Calculated properties

r2SCAN+rVV10 run on bare β-Si3N4(0001), reaction Ti(NMe2)3* → Ti(NMe2)2* + NMe2* (further dissociation; following Ti(NMe2)4 → Ti(NMe2)3* + NMe2*; the grafted Ti is bonded to three N of the surface), 1.50 nm² cell (remark: the initial surface has a lower form) finished: zero-point correction to the reaction energy = -0.05 eV
r2SCAN+rVV10 run on bare Ge(100) surface with buckled (asymmetric) dimers ordered p(2×2), reaction TiCl3* → TiCl2* + Cl* (further dissociation; following TiCl4 → TiCl3* + Cl*; the grafted Ti is bonded to two Ge of the surface), 1.28 nm² cell (remark: a state may be no true minimum) finished: zero-point correction to the reaction energy = -0.01 eV